Calculated properties

formula & symmetry & theory & result \\
\hline
Co2Ta2O7 & C2/m & r2SCAN+U & mean Bader basin volume V_Bader of Co 10.4 Å3; mean Bader basin volume V_Bader of Ta 10.5 Å3; mean Bader basin volume V_Bader of O 15.1 Å3 \\
V8MoCr2 & C2/m & r2SCAN & magnetization M 0.00 μB per atom \\
ScMg5In2 & Amm2 & r2SCAN & bulk elastic modulus 50 GPa \\
Ba4Sm4Zn3PtO15 & P6_3mc & r2SCAN & splitting of the top two valence bands 0.00 eV \\